DFT-HSE06 gives Sn on Hf's site next to Zr on Hf's site in monoclinic HfO2 (P21/c) a (2−/0) thermodynamic transition level above the valence band edge of 4.51 eV and a (2−/0) thermodynamic transition level below the conduction band edge of 1.17 eV.